Compound & Space group & System & Theory & Volume per atom [A^3/atom] \\
\hline
Na3LiSr2O4 & Cm & +2% biaxial strain in the (100) plane & MACE-MPA-0+D3(BJ) (machine-learned potential) & 14.9 \\